First-principles data

Within r2SCAN, a Se_F center (site 2 of 3) in Ba2F5 in Ibam, orthorhombic (1 in every 20 substituted) (remark: doubtful: the average over energy may be far from the value at the Fermi level itself, and can even change the other way) is found to have a density of states within about 0.4 eV of the Fermi level of 0.101 states/eV per atom.